formula & space group & theory & plasma frequency [eV] & √⟨v_F²⟩ [×10⁵ m/s] & figure of merit ρ$_{0λ}$ [×10⁻¹⁶ Ω m²] & ħω_p,min [eV] & ω$_{p}$,max [eV] & resistivity × MFP along the best axis [×10⁻¹⁶ Ω m²] \\
\hline
monoclinic lanthanum copper silicide (La$_{3}$Cu$_{7}$Si$_{4}$) & C2/m & r2SCAN meta-GGA & 2.66 & 3.62 & 27.3 & 1.94 & 3.48 & 17.1 \\
PdAs & Pnma & r2SCAN meta-GGA & 5.73 & 6.96 & 11.1 & 5.50 & 6.10 & 9.63 \\
Ru2AlGe & P4/mmm & r2SCAN meta-GGA & 6.39 & 7.06 & 10.3 & 6.36 & 6.40 & 9.83 \\
hexagonal intermetallic MgAg$_{3}$Al$_{2}$ & P6$_{3}$/mmc & r2SCAN meta-GGA & 6.86 & 10.6 & 11.7 & 6.76 & 6.91 & 11.7 \\
hexagonal intermetallic Hf$_{3}$Ti$_{2}$Ir$_{3}$ & P6$_{3}$/mcm & r2SCAN meta-GGA & 2.70 & 2.25 & 16.8 & 1.98 & 3.74 & 9.75 \\
SrLa2Cu2 & P4/mbm & r2SCAN meta-GGA & 2.79 & 2.97 & 20.2 & 2.61 & 3.11 & 15.1 \\
HfTiMnRh & P4mm & r2SCAN meta-GGA & 2.66 & 4.72 & 34.7 & 2.24 & 2.85 & 30.8 \\
rhombohedral zinc gold oxide (ZnAuO$_{2}$) & R-3m & r2SCAN meta-GGA & 4.86 & 4.09 & 9.17 & 4.02 & 5.23 & 8.77 \\